First-principles data

We ran r2SCAN meta-GGA on orthorhombic magnesium germanium nitride (Pna2₁) and found that its mean Mg on-site force constant is 181 N/m, its mean Ge on-site force constant is 448 N/m and its mean N on-site force constant is 305 N/m.